Formula  System  Functional  Al-As distance (bond to the leaving group) [Å]
Int2 (Al(OH)2(H2O)-AsH2 + H3PO4, Al–As cleavage, AlAs cluster model, aq.)  3 further explicit waters, etchant at 1 mol/L, a path on which the metal first binds the new group; at this point: with the bond whole and a new group other than water on the metal  B3LYP-D4/C-PCM  2.553